DFT results

1. Zn₇CdSe₂Te₆ (Pmm2), (010)-plane biaxial strain: -0.8%: r2SCAN meta-GGA longest Cd bond length in the first coordination shell 2.775 Å, out-of-plane strain ε_⊥ for the (010) orientation 0.602 %
2. TiNbGe2As2 (P4mm): r2SCAN meta-GGA DOS within ~0.4 eV of E_F 0.288 states/eV per atom
3. CoLuC₂ (Amm2), +0.75% [001]/[010] shear strain: r2SCAN meta-GGA minimum optical phonon frequency ω_min at the Γ point (imaginary modes negative) 171.9 cm-1
4. AlGaNAs (R3m): r2SCAN meta-GGA (remark: without LO-TO splitting) highest-frequency Γ mode without LO–TO splitting 681 cm-1
5. A15 SnTa₃, -3.6% biaxial strain parallel to (001), zero out-of-plane strain: optB88-vdW DOS within ~0.2 eV of E_F 1.119 states/eV per atom, ΔE vs. the undeformed cell 67.97 meV/atom, mean in-plane stress (negative in compression) -18.00 GPa
6. Zn₂AgAu (Fm3̄m), constrained to the ScAgZn₂ lattice: r2SCAN meta-GGA electron-phonon interaction constant lambda 0.693, electronic mean free path at T = 300 K 8.780 nm
7. Al₂CaSrSi₂O₈F₂ (C2): r2SCAN meta-GGA average volume per atom 11.1 A^3/atom
8. WVCN (P3m1): DFT (PBEsol) ΔH_f -0.69 eV/atom
9. LaFeGe3 (I4mm), -0.75% biaxial strain in the (001) plane: PBEsol+DMFT largest paramagnetic-state d-shell local moment at long times 0.246 Bohr magnetons, max. instantaneous d moment 1.718 Bohr magnetons, mass enhancement m*/m 1.269
10. Ti₂BiKO₆ (Pmm2): DFT (PBEsol) (remark: without LO-TO splitting) highest-frequency Γ mode without LO–TO splitting 768 cm-1
11. Mg₅SSe₄ (Immm): r2SCAN meta-GGA (remark: doubtful) electron effective mass m* 0.31 m0
12. karrooite (MgTi2O5) (Cmcm): DFT (PBEsol) ΔH_f -3.08 eV/atom [measured: formation enthalpy -2508.1 kJ/mol (298 K)]
13. hexagonal lanthanum oxide: PET-MAD-S 1.6+D3(BJ) (machine-learned potential) directionally averaged lattice thermal conductivity κ_L at 300 K 3.915 W/(m·K), in-plane (⊥ c) lattice thermal conductivity at 300 K 4.221 W/(m·K), κ_L,c(300 K) 3.303 W/(m·K), isotropic average of the lattice thermal conductivity tensor at 300 K in the absence of isotopic disorder 3.916 W/(m·K)
14. HfZr5In3N3 (Cm): DFT (PBEsol) (remark: without LO-TO splitting) highest-frequency Γ mode without LO–TO splitting 528 cm-1
15. Mg3HgTe4 (P-43m), -1.5% uniaxial strain along [001]: r2SCAN meta-GGA ΔE vs. the undeformed cell 0.529 meV/atom, stress along the uniaxial loading direction (positive for tension) -0.323 GPa
16. AlLaOTe₂ (Pca2₁): r2SCAN meta-GGA B_0 50 GPa